Calculated properties

SnO2 (space group P42/mnm) with 1.56% of the O atoms replaced by H (8.6×10²⁰ cm⁻³), non-SOC calculation, ordered array of neutral impurities, host at its undoped r2SCAN lattice constants; LAK on r²SCAN geometries (remark: not checked against measurements); Fermi level above the conduction band edge (undoped host with as many electrons in rigid bands) 1.074 eV; density of states at the Fermi level (undoped host with as many electrons in rigid bands) 1.5e+21 per eV per cm³
3C-SiC (F-43m) with As on 3.12% of the C sites (1.5×10²¹ cm⁻³), periodic array of neutral dopants, at the undoped r2SCAN lattice, no spin-orbit coupling; LAK on r²SCAN geometries (remark: not checked against measurements; the Fermi level is uncertain); Fermi level above the conduction band edge 0.531 eV
heavily Hf-doped ZnO (P6₃mc) at a doping level of 8.8×10²⁰ cm⁻³ (2.08% of Zn replaced), non-SOC calculation, ordered array of neutral impurities, host at its undoped r2SCAN lattice constants; r2SCAN (remark: not checked against measurements); Fermi level above the conduction band edge (undoped host with as many electrons in jellium) 1.481 eV
R3m InGaZnO4 with 11.1% of the Ga atoms replaced by Ge (1.4×10²¹ cm⁻³), crystalline, separate Ga and Zn layers, periodic dopants (q = 0), undoped r2SCAN cell, w/o SOC; r2SCAN (remark: not checked against measurements); Fermi level above the conduction band edge (undoped host with as many electrons in jellium) 1.344 eV
Bi-doped 3C-SiC (F-43m, 7.6×10²⁰ cm⁻³, 1.56% of C sites substituted), non-SOC calculation, ordered array of neutral impurities, host at its undoped r2SCAN lattice constants; TASK on r²SCAN geometries (remark: not checked against measurements); Fermi level above the conduction band edge (undoped host with as many electrons in rigid bands) 0.450 eV; density of states at the Fermi level (undoped host with as many electrons in rigid bands) 2.7e+21 per eV per cm³
arsenic-doped 4H-SiC (P6_3mc) containing 1.0×10²¹ cm⁻³ of substitutional As_Si (2.08% of that sublattice), neutral dopants periodically arranged on quasi-cubic sites (4 C neighbors, symmetry 3m), undoped lattice constants from r2SCAN, SOC omitted; TASK on r²SCAN geometries (remark: not checked against measurements; another form is close in energy, and other methods may prefer it); Fermi level above the conduction band edge 0.355 eV
β-Ga2O3:Ge (C2/m) with [Ge] = 3.2×10²¹ cm⁻³ (8.33% of the Ga sites), ordered neutral dopants, site CN = 4 (O neighbors), undoped-host lattice (r2SCAN), site sym. m, w/o SOC; HSE06 on r²SCAN geometries (remark: not checked against measurements; another form is close in energy, and other methods may prefer it); Fermi level above the conduction band edge (undoped host with as many electrons in rigid bands) 1.933 eV; density of states at the Fermi level (undoped host with as many electrons in rigid bands) 3.4e+21 per eV per cm³
phosphorus-doped 4H-SiC (P6_3mc) containing 1.0×10²¹ cm⁻³ of substitutional P_Si (2.08% of that sublattice), neutral dopants periodically arranged on quasi-cubic sites (4 C neighbors, symmetry 3m), undoped lattice constants from r2SCAN, SOC omitted; r2SCAN (remark: not checked against measurements; another form is close in energy, and other methods may prefer it); Fermi level above the conduction band edge 0.328 eV
heavily Mo-doped ZnO (P6₃mc) at a doping level of 8.8×10²⁰ cm⁻³ (2.08% of Zn replaced), non-SOC calculation, ordered array of neutral impurities, host at its undoped r2SCAN lattice constants; TASK on r²SCAN geometries (remark: not checked against measurements; the Fermi level is uncertain); Fermi level above the conduction band edge 1.380 eV
GaAs (space group F-43m) doped with 3.4×10²⁰ cm⁻³ Se occupying 1.56% of the As sublattice, non-SOC calculation, ordered array of neutral impurities, host at its undoped r2SCAN lattice constants; LAK on r²SCAN geometries (remark: not checked against measurements); Fermi level above the conduction band edge (undoped host with as many electrons in rigid bands) 0.479 eV; density of states at the Fermi level (undoped host with as many electrons in rigid bands) 2.5e+21 per eV per cm³
ZnO:Nb (P63mc, [Nb] = 2.6×10²¹ cm⁻³, 6.25% of Zn sites), non-SOC calculation, ordered array of neutral impurities, host at its undoped r2SCAN lattice constants; HSE06 on r²SCAN geometries (remark: not checked against measurements; the Fermi level is uncertain); Fermi level above the conduction band edge 1.765 eV
heavily F-doped ZnO (P6₃mc) at a doping level of 8.8×10²⁰ cm⁻³ (2.08% of O replaced), non-SOC calculation, ordered array of neutral impurities, host at its undoped r2SCAN lattice constants; r2SCAN (remark: not checked against measurements); Fermi level above the conduction band edge 1.052 eV
P-4m2 Si3Ge doped with 1.5×10²¹ cm⁻³ Te (4.17% of the Si sites), ordered alloy, periodic array of neutral dopants, site beside 2 Si and 2 Ge, at the undoped r2SCAN lattice, site symmetry mm2, no spin-orbit coupling; r2SCAN (remark: not checked against measurements; another form is close in energy, and other methods may prefer it; the sampled k-points may miss some valleys); Fermi level above the conduction band edge (undoped host with as many electrons in jellium) 0.711 eV
SnO2 (space group P42/mnm) with 1.04% of the O atoms replaced by Cl (5.7×10²⁰ cm⁻³), ordered uncharged dopants of point symmetry mm2, r2SCAN-optimized lattice of the undoped material, spin-orbit effects ignored; LAK on r²SCAN geometries (remark: not checked against measurements; another form is close in energy, and other methods may prefer it); Fermi level above the conduction band edge (undoped host with as many electrons in jellium) 0.862 eV
R3m InGaZnO4 with 25% of the In atoms replaced by Hf (3.1×10²¹ cm⁻³), crystalline, separate Ga and Zn layers, periodic dopants (q = 0), undoped r2SCAN cell, w/o SOC; LAK on r²SCAN geometries (remark: not checked against measurements); Fermi level above the conduction band edge (undoped host with as many electrons in rigid bands) 1.952 eV; density of states at the Fermi level (undoped host with as many electrons in rigid bands) 3.4e+21 per eV per cm³
P42/mnm SnO2 with [As_Sn] = 1.7×10²¹ cm⁻³ (6.25% of Sn sites), non-SOC calculation, ordered array of neutral impurities, host at its undoped r2SCAN lattice constants; LAK on r²SCAN geometries (remark: not checked against measurements); Fermi level above the conduction band edge (undoped host with as many electrons in jellium) 1.542 eV
R3m InGaZnO4 with 25% of the Zn atoms replaced by Ge (3.1×10²¹ cm⁻³), crystalline, separate Ga and Zn layers, periodic dopants (q = 0), undoped r2SCAN cell, w/o SOC; r2SCAN (remark: not checked against measurements; the Fermi level is uncertain); Fermi level above the conduction band edge 2.637 eV
P42/mnm SnO2 with [Cl_O] = 1.1×10²¹ cm⁻³ (2.08% of O sites), ordered uncharged dopants of point symmetry mm2, r2SCAN-optimized lattice of the undoped material, spin-orbit effects ignored; HSE06 on r²SCAN geometries (remark: not checked against measurements; another form is close in energy, and other methods may prefer it); Fermi level above the conduction band edge (undoped host with as many electrons in jellium) 1.356 eV
Si3Ge in the P-4m2 structure with phosphorus substituting for 4.17% of the silicon (1.5×10²¹ dopant atoms per cm³), ordered alloy, periodic array of neutral dopants, site beside 4 Si, at the undoped r2SCAN lattice, site symmetry -42m, no spin-orbit coupling; HSE06 on r²SCAN geometries (remark: not checked against measurements; another form is close in energy, and other methods may prefer it; the sampled k-points may miss some valleys); Fermi level above the conduction band edge 0.518 eV
In2O3 (Ia-3) with Zr on 3.12% of the In sites (9.5×10²⁰ cm⁻³), periodic array of neutral dopants, site beside 6 O, at the undoped r2SCAN lattice, site symmetry 2, no spin-orbit coupling; HSE06 on r²SCAN geometries (remark: not checked against measurements; another form is close in energy, and other methods may prefer it); Fermi level above the conduction band edge (undoped host with as many electrons in rigid bands) 1.201 eV; density of states at the Fermi level (undoped host with as many electrons in rigid bands) 1.5e+21 per eV per cm³
heavily O-doped GaN (P6₃mc) at a doping level of 9.2×10²⁰ cm⁻³ (2.08% of N replaced), non-SOC calculation, ordered array of neutral impurities, host at its undoped r2SCAN lattice constants; HSE06 on r²SCAN geometries (remark: not checked against measurements); Fermi level above the conduction band edge 1.142 eV
R3m InGaZnO4 with 11.1% of the Ga atoms replaced by Zr (1.4×10²¹ cm⁻³), crystalline, separate Ga and Zn layers, periodic dopants (q = 0), undoped r2SCAN cell, w/o SOC; TASK on r²SCAN geometries (remark: not checked against measurements); Fermi level above the conduction band edge 1.210 eV
Si (Fd-3m) with As on 0.463% of the Si sites (2.3×10²⁰ cm⁻³), periodic array of neutral dopants, at the undoped r2SCAN lattice, no spin-orbit coupling; LAK on r²SCAN geometries (remark: not checked against measurements); Fermi level above the conduction band edge (undoped host with as many electrons in rigid bands) 0.115 eV; density of states at the Fermi level (undoped host with as many electrons in rigid bands) 3.2e+21 per eV per cm³
heavily Se-doped GaN (P6₃mc) at a doping level of 9.2×10²⁰ cm⁻³ (2.08% of N replaced), non-SOC calculation, ordered array of neutral impurities, host at its undoped r2SCAN lattice constants; LAK on r²SCAN geometries (remark: not checked against measurements); Fermi level above the conduction band edge 1.116 eV